{"compound": "theta-Al2O3", "system": "aluminum monovacancy neighboring a hydrogen interstitial defect, charge +1, spin 3/2, on the Al site with 4 O at a mean 1.77 Å, about Cs symmetry, nucleus: O with 3 Al at 1.75 to 1.85 Å, 2.65 Å from the atom with the most spin, mean of 2 alike", "method": "HSE06", "isotropic hyperfine interaction with the oxygen-17 nucleus [MHz]": -2.62, "electron–nuclear dipolar coupling constant T for ¹⁷O (A∥ = A_iso + 2T) [MHz]": -1.70, "¹⁷O NQCC [MHz]": 3.66, "η_EFG": 0.33, "spin-up minus spin-down electron count in the atom's Voronoi cell [electrons]": 0.029, "spin-up minus spin-down s occupation in the atom's PAW sphere [electrons]": 0.001}
{"compound": "monoclinic ZrO2", "system": "osmium at the zirconium position, charge -1, spin 1/2, about C1 symmetry, nucleus: O with 1 Os at 2.02 Å and 2 Zr at 2.04 to 2.09 Å, 2.02 Å from the atom with the most spin", "method": "PBEsol on HSE06 geometries", "isotropic hyperfine interaction with the oxygen-17 nucleus [MHz]": -2.63, "electron–nuclear dipolar coupling constant T for ¹⁷O (A∥ = A_iso + 2T) [MHz]": -5.90, "¹⁷O NQCC [MHz]": -3.41, "spin-up minus spin-down electron count in the atom's Voronoi cell [electrons]": 0.040}
{"compound": "β-Ga2O3", "system": "indium at the gallium position neighboring a gallium monovacancy, charge -1, spin 1, on the Ga site with 4 O at a mean 1.84 Å and the Ga site with 6 O at a mean 2.00 Å, about Cs symmetry, nucleus: O with 4 Ga at 1.87 to 2.10 Å, 9.73 Å from the atom with the most spin, mean of 2 alike", "method": "HSE06", "isotropic hyperfine interaction with the oxygen-17 nucleus [MHz]": -2.29, "electron–nuclear dipolar coupling constant T for ¹⁷O (A∥ = A_iso + 2T) [MHz]": -2.46, "¹⁷O NQCC [MHz]": -2.28, "η_EFG": 0.42, "spin-up minus spin-down electron count in the atom's Voronoi cell [electrons]": 0.025, "spin-up minus spin-down s occupation in the atom's PAW sphere [electrons]": 0.001}
{"compound": "HfO2", "space_group": "Pca2_1, no. 29", "system": "strontium at the hafnium position neighboring yttrium at the hafnium position, charge 0, spin 1/2, about C1 symmetry, nucleus: O with 2 Hf at 2.10 to 2.12 Å, 1 O at 2.33 Å and 1 Sr at 2.47 Å, with the most spin", "method": "PBEsol on HSE06 geometries", "remark": "a lower, rearranged state exists; the electron may be partly the host's own", "isotropic hyperfine interaction with the oxygen-17 nucleus [MHz]": -27.6, "electron–nuclear dipolar coupling constant T for ¹⁷O (A∥ = A_iso + 2T) [MHz]": -80.5, "¹⁷O NQCC [MHz]": -8.28, "spin-up minus spin-down electron count in the atom's Voronoi cell [electrons]": 0.528}
{"compound": "MgO", "system": "titanium at the magnesium position neighboring a magnesium monovacancy, charge -2, spin 1, about C2v symmetry, nucleus: O with 5 Mg at 2.02 to 2.11 Å and 1 Ti at 2.20 Å, 2.2 Å from the atom with the most spin, mean of 2 alike", "method": "HSE06", "isotropic hyperfine interaction with the oxygen-17 nucleus [MHz]": 1.21, "electron–nuclear dipolar coupling constant T for ¹⁷O (A∥ = A_iso + 2T) [MHz]": 1.70, "¹⁷O NQCC [MHz]": -0.31, "η_EFG": 0.07, "spin-up minus spin-down electron count in the atom's Voronoi cell [electrons]": 0.056, "net p-electron spin within the atom's projector augmented-wave sphere [electrons]": 0.015}
{"compound": "HfZrO4", "space_group": "Pc", "system": "C on O's site next to Sc on Hf's site, polar orthorhombic phase, Hf and Zr in alternate (001) planes, charge +2, spin 1/2, on the O site with 1 Hf and 2 Zr at a mean 2.11 Å, about C1 symmetry, nucleus: O with 1 C at 1.41 Å, 2 Zr at 2.19 to 2.35 Å and 1 Hf at 2.25 Å, 1.41 Å from the atom with the most spin", "method": "r2SCAN on HSE06 geometries", "remark": "in a test radical the isotropic part was over 25% off the all-electron value", "isotropic hyperfine interaction with the oxygen-17 nucleus [MHz]": -15.0, "electron–nuclear dipolar coupling constant T for ¹⁷O (A∥ = A_iso + 2T) [MHz]": -10.5}
{"compound": "cubic Y2O3", "space_group": "Ia-3", "system": "F on O's site next to a vacancy of Y, charge -1, spin 1/2, on the Y site with 6 O at a mean 2.28 Å, about C1 symmetry, nucleus: O with 3 Y at 2.15 to 2.21 Å, 3.19 Å from the atom with the most spin", "method": "DD-PBE0 on HSE06 geometries", "remark": "this charge is never the stable one", "isotropic hyperfine interaction with the oxygen-17 nucleus [MHz]": -3.08, "electron–nuclear dipolar coupling constant T for ¹⁷O (A∥ = A_iso + 2T) [MHz]": -3.59, "¹⁷O NQCC [MHz]": -1.38, "spin-up minus spin-down electron count in the atom's Voronoi cell [electrons]": 0.020}
{"compound": "alpha-quartz SiO2", "space_group": "P3221", "system": "C on O's site next to interstitial K, charge +1, spin 1, about C1 symmetry, nucleus: O with 2 Si at 1.61 to 1.62 Å, 2.71 Å from the atom with the most spin", "method": "HSE06", "isotropic hyperfine interaction with the oxygen-17 nucleus [MHz]": -9.25, "electron–nuclear dipolar coupling constant T for ¹⁷O (A∥ = A_iso + 2T) [MHz]": -3.16, "¹⁷O NQCC [MHz]": -5.46, "η_EFG": 0.25, "spin-up minus spin-down electron count in the atom's Voronoi cell [electrons]": 0.043, "spin-up minus spin-down s occupation in the atom's PAW sphere [electrons]": 0.002}
{"compound": "antiferrodistortive SrTiO3", "system": "osmium at the titanium position, charge +2, spin 1, about C1 symmetry, nucleus: O with 1 Os at 1.87 Å, 1 Ti at 2.15 Å and 2 Sr at 2.72 to 2.73 Å, 1.87 Å from the atom with the most spin, mean of 2 alike", "method": "HSE06", "remark": "some of the distortion may be the host's own", "isotropic hyperfine interaction with the oxygen-17 nucleus [MHz]": -3.15, "electron–nuclear dipolar coupling constant T for ¹⁷O (A∥ = A_iso + 2T) [MHz]": -9.61, "¹⁷O NQCC [MHz]": 3.07, "η_EFG": 0.84, "spin-up minus spin-down electron count in the atom's Voronoi cell [electrons]": 0.098, "spin-up minus spin-down s occupation in the atom's PAW sphere [electrons]": 0.001}